Calculated properties

HSE06 ΔSCF on r2SCAN+rVV10 geometries gives a surface F atom (bonded to 2 Hf; 1.4 Å below the adsorbate-free surface's top heavy atom) beside intact adsorbed Hf(NEtMe)4 on fluorinated monoclinic HfO2(-111) surface (18.3 F/nm²) (coverage 0.76 × 10¹⁴ cm⁻²) (remark: its lab check passed, but had no case like this; the surface is metastable, as it has a lower form; a bond of the surface opens) a core-level F 1s binding energy (from the vacuum level of the adsorbate-free surface, calibrated to one measured line) of 693.03 eV.